[PBEsol] Si: silicon with 2 P added and 3 Si removed, structure 86b91c: relative energy (starting structure = 0) = 1.56 eV
[r²SCAN] HfO2: monoclinic HfO2 with 1 Mg and 1 O added, in charge state +2, structure da0940: relative energy (starting structure = 0) = -0.01 eV
[PBEsol] Al2O3: α-Al2O3 with 1 C and 1 H added, and 1 Al and 2 O removed, in charge state +2, structure 6dd3cc: relative energy (starting structure = 0) = -0.52 eV